First-principles data

PBEsol + transition-state theory with r2SCAN vibrations run on vacancy on the Al sublattice at the Ca-terminated (111) facet of Al2Ca (C15), top atoms rearranged into the most stable geometry found in the bulk-terminated surface cell (remark: the same calculation in r2SCAN missed its lab check on pure metals' adatoms; this form of the face wouldn't be stable in equilibrium) finished: log10 of the defect diffusivity in cm²/s at 300 °C = -20.2, log10 of the surface mass-transport diffusivity δD (cm³/s) at 100 °C, stoichiometric crystal = -54.6, log10 of the surface mass-transport diffusivity δD (cm³/s) at 300 °C, stoichiometric crystal = -37.7, log10 of the surface mass-transport diffusivity δD (cm³/s) at 400 °C, stoichiometric crystal = -33.0
PBEsol + transition-state theory with r2SCAN vibrations run on Al atom adsorbed on the mixed Al–Ni termination of CsCl-type NiAl(211), ideal, unreconstructed surface (remark: the same calculation in r2SCAN missed its lab check on pure metals' adatoms) finished: log10 D of the defect itself, not weighted by its concentration, in cm²/s at 300 °C across [01-1] = -10.4, log10 of the surface mass-transport diffusivity δD (cm³/s) at 100 °C across [01-1], stoichiometric crystal = -25.2, log10 of the surface mass-transport diffusivity δD (cm³/s) at 300 °C across [01-1], stoichiometric crystal = -19.8, log10 of the surface mass-transport diffusivity δD (cm³/s) at 400 °C across [01-1], stoichiometric crystal = -18.3